First-principles data

formula, symmetry, case, functional, workfunction [eV]
Fe4Ge, I4/m, (121) surface, r2SCAN, 4.6
Au2 Na2 Sn1(11-1) surface, #15, -, r2SCAN, 3.4
BaMg5Au2, Immm, (121) surface, r2SCAN, 3.3
N4 Zn1 Zr8(100) surface, #87, -, r2SCAN, 3.5
Zr2Nb2C3, R-3m, (10-14) surface, r2SCAN+rVV10, 3.4
Ge1 Ir1 Sc1(101) surface, #62, -, r2SCAN, 3.5
Mo4 Sc3(10-14) surface, #166, -, r2SCAN, 3.2
Au1 Sb1(110) surface, #225, -, r2SCAN, 4.7
L12 Fe3Ni(111) surface, -, -, r2SCAN, 4.9
CaMg4Zn, Pmma, (012) surface, r2SCAN, 3.6
SmNi2Ge2, I4/mmm, "(116) surface, no spin", r2SCAN, 4.0
Sc4CO, Imma, (100) surface, r2SCAN, 3.4
Sc5 Te4(310) surface, #87, -, r2SCAN+rVV10, 3.2
Ge1 N2 Ti3(10-10) surface, #194, -, r2SCAN, 3.3
HfFe2Si2, Pbcm, (100) surface, r2SCAN, 5.2
Ga1 La1 Te2(131) surface, #63, -, r2SCAN+rVV10, 3.3
Y3Ru2Ga9, Immm, (100) surface, r2SCAN, 4.2
B20 RhSi, P213, (110) surface, PBEsol, 5.0
B2 C4 O1 Th4(10-1) surface, #12, -, r2SCAN, 2.3
Ta8 W1(301) surface, #139, -, r2SCAN+rVV10, 4.9
Fe2 Ga3(01-11) surface, #164, -, r2SCAN, 4.5
Hf2Sn, P63/mmc, (11-20) surface, r2SCAN, 4.2
Ni3Sn-type Ti3In(30-31) surface, -, -, PBEsol, 4.2
cubic perovskite BaNbO3(210) surface, #221, -, r2SCAN, 2.1